According to DFT-r2SCAN, the neutral fluorine vacancy in F6KOs [#148] (pure-element reservoirs, 24-atom supercell) (remark: doubtful) has a defect formation enthalpy ΔH_f of 4.50 eV. According to r²SCAN+D3(BJ), neutral antisite tellurium on the antimony sublattice (site 2 of 4) in SSb6Te8 [#8] (pure-element reservoirs, 30-atom supercell) has a defect formation enthalpy ΔH_f of 1.04 eV. At the r²SCAN+rVV10 level, the neutral rhodium vacancy in half-Heusler AsHfRh (pure-element reservoirs, 24-atom supercell) (remark: doubtful: it includes the strain energy of another functional's geometry) shows a defect formation enthalpy ΔH_f of 2.73 eV. At the r²SCAN+rVV10 level, neutral antisite titanium on the aluminum sublattice (site 2 of 2) in Al2Co2Ir2MnTi [#115] (pure-element reservoirs, 32-atom supercell) (remark: doubtful: it includes the strain energy of another functional's geometry) shows a defect formation enthalpy ΔH_f of 0.21 eV. At the DFT-PBEsol level, a neutral Nb-on-Sc antisite in ScNb2Rh9 [P4/mmm] (48-atom cell, from the pure elements) shows a defect formation enthalpy ΔH_f of 0.03 eV. At the DFT-PBEsol level, neutral oxygen at an interstitial site in Al2Au2Y [#139] (pure-element reservoirs, 25-atom supercell) shows a defect formation enthalpy ΔH_f of -2.51 eV. According to PET-OMat-S (machine-learned potential), a neutral Co vacancy (site 2 of 3) in Co7Pd [P-6m2] (24-atom cell, Co-rich) has a defect formation enthalpy ΔH_f of 1.58 eV. At the DFT (LDA) level, a neutral Cu vacancy in MgCu2In [P63/mmc] (32-atom cell, from the pure elements) (remark: doubtful: it includes the strain energy of another functional's geometry) shows a defect formation enthalpy ΔH_f of 0.72 eV. At the PET-OMat-S (machine-learned potential) level, a neutral Ni vacancy (site 5 of 7) in PtNi14Cu [Amm2] (48-atom cell, from the pure elements) shows a defect formation enthalpy ΔH_f of 1.51 eV. At the DFT-r2SCAN level, a neutral Sc vacancy (next to 2 C and 1 O) in Sc8C3Se4O [R-3m] (32-atom cell, from the pure elements) shows a defect formation enthalpy ΔH_f of 3.46 eV. According to OFR2, the neutral gallium vacancy (site 2 of 2) in AgGa4Zn7 [#164] (pure-element reservoirs, 48-atom supercell) (remark: doubtful: it includes the strain energy of another functional's geometry) has a defect formation enthalpy ΔH_f of 0.23 eV. According to vdW-DF2, neutral antisite zinc on the tellurium sublattice in Sb2TeZn [#160] (pure-element reservoirs, 28-atom supercell) (remark: doubtful: it includes the strain energy of another functional's geometry) has a defect formation enthalpy ΔH_f of 2.18 eV. At the DFT (LDA) level, neutral antisite germanium on the phosphorus sublattice in GeNaP [#186] (pure-element reservoirs, 24-atom supercell) (remark: doubtful: it includes the strain energy of another functional's geometry) shows a defect formation enthalpy ΔH_f of 0.98 eV. According to DFT-HSE06, a neutral barium interstitial in Ba3Fe2O9Y [#164] (pure-element reservoirs, 30-atom supercell) (remark: doubtful: it includes the strain energy of another functional's geometry) has a defect formation enthalpy ΔH_f of 2.51 eV. According to DFT-PBEsol, a neutral oxygen interstitial in GeHfO4 [#15] (pure-element reservoirs, 24-atom supercell) (remark: doubtful: it relaxed to a cell whose proportions differ from the given one's by over 8%) has a defect formation enthalpy ΔH_f of 2.10 eV. At the PET-OMat-S (machine-learned potential) level, the neutral selenium vacancy (next to 1 Be and 3 Zn) in Be2CdSe5Zn2 [#160] (pure-element reservoirs, 40-atom supercell) shows a defect formation enthalpy ΔH_f of 3.63 eV. According to MS-PBEl, the neutral carbon vacancy (site 1 of 2) in C3Mo2W4 [#8] (pure-element reservoirs, 27-atom supercell) (remark: doubtful: it includes the strain energy of another functional's geometry) has a defect formation enthalpy ΔH_f of 0.43 eV. According to DFT-HSE06, the neutral aluminum vacancy in AlPt5 [#189] (supercell size: 36 atoms, chemical potential limit: Al-rich) (remark: doubtful: it includes the strain energy of another functional's geometry) has a defect formation enthalpy ΔH_f of 4.47 eV. According to r²SCAN+SOC, neutral antisite indium on the zinc sublattice in AgInZn4 [#216] (pure-element reservoirs, 24-atom supercell) (remark: doubtful) has a defect formation enthalpy ΔH_f of 0.79 eV. At the rVV10 level, the neutral platinum vacancy (site 2 of 5) in In3MoPt12 [#123] (pure-element reservoirs, 32-atom supercell) shows a defect formation enthalpy ΔH_f of 1.20 eV. At the DFT-HSE06 level, the neutral platinum vacancy (site 1 of 3) in Cu3Pt5 [#166] (supercell size: 32 atoms, chemical potential limit: Cu-rich) (remark: doubtful: it includes the strain energy of another functional's geometry) shows a defect formation enthalpy ΔH_f of 1.36 eV. At the r²SCAN+rVV10 level, the neutral nickel vacancy (site 1 of 3) in GeLa2Ni4Si3 [#115] (pure-element reservoirs, 30-atom supercell) shows a defect formation enthalpy ΔH_f of 1.61 eV. At the DFT-HSE06 level, neutral oxygen at an interstitial site in CCrMn2 [#63] (pure-element reservoirs, 24-atom supercell) (remark: doubtful: it includes the strain energy of another functional's geometry) shows a defect formation enthalpy ΔH_f of -0.33 eV. According to DFT-HSE06, neutral antisite chromium on the gallium sublattice in Cr3GaV4 [#123] (pure-element reservoirs, 32-atom supercell) (remark: doubtful: it includes the strain energy of another functional's geometry) has a defect formation enthalpy ΔH_f of 2.04 eV.